Computed values

According to r2SCAN+rVV10, a surface Si atom (bonded to Cl and 2 Si, and to O of the adsorbate; 1.9 Å below the adsorbate-free surface's top heavy atom) beside reacted SO2 (inserted into a surface Si-Si bond) on Cl/Si(100)-(2×1) (1 ML, one Cl per dimer atom) (surface concentration Γ = 0.85 nm⁻²) (remark: other products may be lower) has a d_Si-Cl of 2.04 Å, a Si-Si bond length (min) of 2.33 Å, a longest Si-Si bond distance of 2.35 Å and a surface–adsorbate Si–O bond length of 1.67 Å.